First-principles data

Crystal & Symmetry & Case & Theory & Remark & Result \\
\hline
Ga2TeS & P-6m2 & - & PET-OMat-S+D3(BJ) (machine-learned potential) & - & B$_0$ 27 GPa \\
TiNbAlC (titanium niobium aluminum carbide) & P$\bar{3}$m1, No. 164 & Mo substituting for Ti (MoTi), 1/8 substitution & LAK & doubtful: it includes the strain energy of another functional's geometry & substitution energy 0.77 eV \\